r²SCAN+rVV10 predicts that polar Pca2₁ ZrO2 with cation-site fractions of 6.25% Gd and 6.25% Ta (stress-free, Zr28Gd2Ta2O64 SQS supercell, one configuration) (remark: not checked against measurements) has an average ion-clamped dielectric constant ε∞ of 5.06.

r²SCAN+rVV10 predicts that Pr-doped monoclinic ZrO2 (P21/c) with Pr on 6.25% of cation sites and charge-compensating vacancies on 1.56% of O sites (stress-free, Zr30Pr2O63 SQS supercell, one configuration) (remark: not checked against measurements) has an average ion-clamped dielectric constant ε∞ of 4.86.

GGA-PBEsol predicts that aluminum and tantalum co-doped tetragonal-phase HfO2 (P42/nmc), at 3.12% and 3.12% of cation sites, respectively (stress-free, Hf30AlTaO64 SQS supercell, one configuration) (remark: not checked against measurements; the tetragonal cell is distorted, and is tetragonal only on average; the cell is held, and may deform if free) has an average ion-clamped dielectric constant ε∞ of 5.05.

GGA-PBEsol predicts that HfO2 in the tetragonal P42/nmc structure with Cd replacing 9.38% of the cations, charge-balanced by vacancies on 4.69% of the O sites (stress-free, Hf29Cd3O61 SQS supercell, one configuration) (remark: not checked against measurements; the tetragonal cell is distorted, and is tetragonal only on average) has an average ion-clamped dielectric constant ε∞ of 5.08.

DFT-LDA predicts that Hf0.5Zr0.5O2 in the tetragonal P42/nmc structure with Ga replacing 12.5% of the cations, charge-balanced by vacancies on 3.12% of the O sites (polar-phase (111) in-plane lattice, ε∥ = 0%, this phase in its lowest-energy epitaxial orientation, single quasirandom Hf14Zr14Ga4O62 supercell) (remark: not checked against measurements; the tetragonal cell is distorted, and is tetragonal only on average) has an average ion-clamped dielectric constant ε∞ of 5.19.

DFT-LDA predicts that ZrO2 with the monoclinic P21/c structure and 3.12% cationic substitution by Sn (stress-free, Zr31SnO64 SQS supercell, one configuration) (remark: not checked against measurements) has an average ion-clamped dielectric constant ε∞ of 5.29.

GGA-PBEsol predicts that tetragonal (P42/nmc) ZrO2 with Mn on 3.12% of the cation sites and compensating vacancies on 1.56% of the O sites (stress-free, one quasi-random Zr31MnO63 cell) (remark: not checked against measurements) has an average ion-clamped dielectric constant ε∞ of 5.59.

HSE gives polar orthorhombic (Pca21) HfO2 with La on 6.25% of the cation sites, Al on 6.25% of the cation sites and compensating vacancies on 3.12% of the O sites (stress-free, one quasi-random Hf28La2Al2O62 cell) (remark: not checked against measurements; the polar phase is strongly distorted) an average ion-clamped dielectric constant ε∞ of 4.28.